Computed values

| Formula | System | Theory | Remark | ΔQ (+1/0) [amu^½ Å] | max. atomic displacement, +1/0 [Å] |
|---|---|---|---|---|---|
| monoclinic hafnium(IV) oxide | complex formed by the H interstitial and a N-for-O substitution, on the O site with 3 Hf neighbours at a mean 2.08 Å, net spin 1 μB at charge +1 and 0 μB at charge 0 | DD-r2SCAN | one charge is never the lowest (negative U) | 2.92 | 0.24 |